Calculated properties

r2SCAN molecular dynamics predicts that the recoil ejection of CuI from the surface of pristine Cu(111) after an uptake of 1.5 I atoms nm⁻² (CuI incl. shared ligands, outward surface-normal recoil of 5.343 eV (one trajectory), 9 Cu-Cu and 2 I-Cu surface bonds, Cu 2.22 Å below the top atom, 0.66 nm² cell, 0 K) has a sphere-integrated magnetic moment on the CuI fragment after 248.76 fs of 0.00 μB and a sphere-integrated magnetic moment on the CuI fragment after 337.05 fs of 0.00 μB.